Simulation summary

Crystal  System  Method  Remark  Average static electronic dipole polarizability [Å^3]
gaseous HfCl3(NHMe)  name: trichloro(methylamido)hafnium  ωB97M-V without VV10//ωB97X-D3(BJ)  not checked against measurements  15.2
gaseous MnCl2  name: manganese dichloride  ωB97M-V without VV10//ωB97X-D3(BJ)  not checked against measurements  8.24
gaseous WF3  name: tungsten trifluoride  ωB97M-V without VV10//ωB97X-D3(BJ)  not checked against measurements; a ground state's spin is unsure  5.88
gaseous WCl2(NH2)  name: amidodichlorotungsten  ωB97M-V without VV10//ωB97X-D3(BJ)  not checked against measurements  11.9
gaseous Ti(NCO)4  name: tetrakis(isocyanato)titanium  ωB97M-V without VV10//ωB97X-D3(BJ)  not checked against measurements  21.1
gaseous GaCl2(NMe3)  name: dichloro(trimethylamine)gallium  ωB97M-V without VV10//ωB97X-D3(BJ)  not checked against measurements  16.2
gaseous PbS  name: lead monosulfide  ωB97M-V without VV10//ωB97X-D3(BJ)  not checked against measurements  9.87
gaseous AlMe(NMe3)  name: methyl(trimethylamine)aluminium  ωB97M-V without VV10//ωB97X-D3(BJ)  not checked against measurements  17.2